Calculated properties

bare Ru(0001), reaction HfCp(NMe2)3 → C11H22HfN3* + H* (by C-H scission; HfCp(NMe2)3 = (cyclopentadienyl)tris(dimethylamido)hafnium) at a full inhibitor layer of benzotriazole (bound by benzotriazole → C6H5N3*; 1.9 per nm²), less one molecule per cell,, 1.57 nm² cell by rev-vdW-DF2//r2SCAN+rVV10 (remark: not checked against measurements; a spectator ligand has slipped on or left its metal) -> transition-state energy (relative to the separated reactants) -0.74 eV, activation barrier (from the adsorbed state) 0.43 eV, shift of the transition-state energy by the inhibitor (inhibited less uninhibited surface, each at its best site) 1.59 eV
a-SiO<sub>2</sub> (1 OH per 6 Si, Si<sub>36</sub>O<sub>75</sub>H<sub>6</sub> supercell), reaction Si-O + H2O → Si-OH + H-O of one molecule with one Si-O bond, single 1.64 Å bond picked for low TS energy, attacked Si 4-fold coordinated by O, leaving O 2-fold coordinated by Si, bond angle at that O 120° by r2SCAN+rVV10 (remark: barely checked against measurements; the glass is a bond-switching model; probably about 0.2 eV too low, to judge by coupled cluster on molecules) -> transition-state energy (relative to the free gas and the empty glass) 0.32 eV, activation barrier (from the molecule's lowest state beside the bond) 0.89 eV
bare tetragonal W2N(001), of the β-Mo2N type, reaction H2 → H* + H* (on the surface's metal atoms), 1.46 nm² cell by r2SCAN+rVV10 (remark: this method missed its lab check on barriers; the slab has a lower form) -> transition-state energy (relative to the separated reactants) -0.80 eV
bare W(110), reaction HfCp(NMe2)3 → Hf(C5H5)(NMe2)2* + NMe2* (HfCp(NMe2)3 = (cyclopentadienyl)tris(dimethylamido)hafnium) at a full inhibitor layer of methanethiol (bound by MeSH → CH3S* + ½ H2; 8.1 per nm²), less one molecule per cell,, 1.48 nm² cell by optB88-vdW//r2SCAN+rVV10 (remark: not checked against measurements; from a constrained structure, not a true saddle; the reference layer relaxed to a lower form) -> transition-state energy (relative to the separated reactants) 4.19 eV, activation barrier (from the adsorbed state) 5.06 eV, shift of the transition-state energy by the inhibitor (inhibited less uninhibited surface, each at its best site) 6.42 eV